LDA run on rhombohedral Mg1 Ni4 S6(0001) (R-3), 10.7 Å slab (remark: doubtful: it includes the strain energy of another functional's geometry) finished: γ_surf = 1.17 J/m²
GGA-PBEsol run on monoclinic Pd1 Pt1 Si1(100) (C2/m), 9.8 Å slab finished: γ_surf = 1.38 J/m²
r²SCAN run on orthorhombic ordered AlP0.25As0.75 (Pmm2), Sn_As center (site 2 of 2), site fraction 1/12 finished: lattice parameter a = 3.995 Å, unit-cell parameter b = 8.019 Å, unit cell dimension c = 5.653 Å, ⟨d⟩ from the doped site to its 4 NNs = 2.605 Å, lattice volume change on a per-atom basis = 1.808 %
PET-OMat-S (machine-learned potential) run on wurtzite CdSe (P63mc), (10-10) surface, 3.7 Å film finished: γ_surf = 0.20 J/m²
GGA-PBEsol run on fcc Co(111), 8.0 Å slab finished: γ_surf = 2.45 J/m² [measured: Co (Fm-3m): mean surface energy 2.282 J/m² (high temperature, near melting point)]
GGA-PBE run on monoclinic ordered Ga0.75Al0.25N(010) (Cm), 4.8 Å slab finished: mean NN distance = 1.868 Å, film thickness (nucleus to nucleus) = 3.311 Å, minimum interatomic distance = 1.806 Å
PET-MAD-S 1.6 (machine-learned potential) run on rhombohedral ordered Hf0.5Ti0.5C(11-20) (R-3m), 7.8 Å slab finished: γ_surf = 3.91 J/m²
PET-OMat-S (machine-learned potential) run on orthorhombic Si6 V1 W2 (Immm) finished: E_form = -0.37 eV/atom